Crystal & Symmetry & System & Method & Remark & Result \\
\hline
rhombohedral Bi2Te3 & R-3m & Ga on Bi's site & r²SCAN+rVV10 with HSE06 band edges & this method missed its lab check on levels & zero phonon line (hole capture at charge -2) 0.68 eV; relaxation energy (hole capture at charge -2) 0.15 eV; mean phonon energy (hole capture at charge -2) 11 meV; lower bound on the Huang Rhys factor (hole capture at charge -2) 13.8; classical barrier to nonradiative capture (hole capture at charge -2) 0.46 eV; emission width at 300 K (hole capture at charge -2) 0.21 eV \\
electron-impact cracking of GeCl(NH2) gas to Ge(NH2)⁺ + Cl + 2e⁻ & - & - & ωB97M-V//ωB97X-D3(BJ) & not checked against measurements & thermochemical threshold energy at 0 K 10.95 eV \\
α-cristobalite SiO2(101) surface with 4.9 single silanols/nm² & - & etch step (*O)3TiF + HF(g) → (*O)2TiF2···*OH (HF adding across the Ti-O back bond; Ti in place of the reacting Si atom), 1.63 nm² cell & transition-state theory on r²SCAN+rVV10 & this method missed its lab check on barriers & log10 of the rate of crossing the barrier in s⁻¹ (from the gas at 1 Torr, per free site, 250 °C) 4.5; log10 of the rate of crossing the barrier in s⁻¹ (from the gas at 1 Torr, per free site, 600 °C) 3.8; log10 of the rate constant of crossing the barrier in s⁻¹ (from the adsorbed state, 25 °C) 8.5; log10 of the rate constant of crossing the barrier in s⁻¹ (from the adsorbed state, 250 °C) 10.4; log10 of the rate constant of crossing the barrier in s⁻¹ (from the adsorbed state, 600 °C) 11.4 \\
NiCp2 adsorbed on bare TiN(100) & - & coverage 0.86 per nm², reacted: split into NiC5H5 (on N) and C5H5 (on Ti), 5 Ni-C bonds opened & rev-vdW-DF2 & the same calculation in r2SCAN+rVV10 missed its lab check; other products may be lower & reactive adsorption energy from the gas (negative if exothermic) -2.35 eV \\